According to r²SCAN+D3(BJ)-ATM, the (001) surface of CaZnO2 (Pnma) (slab thickness = 10.7 Å) has a specific surface energy of 1.56 J/m^2.

At the r2SCAN level, Pd3Au3Ga2 (P-62m) shows an E_f of -0.37 eV atom⁻¹.

At the HSE06 level, the (001) surface of NiVO4 (C2/m) (6.0 Å film) shows a magnetic moment of 0.17 μB per atom.

At the PBEsol level, the point defect v(Zn)^× (site 4 of 4) in YSc3Zn8 (P3m1) (36 atoms per supercell, pure elements as reference) shows a formation enthalpy of 1.53 eV.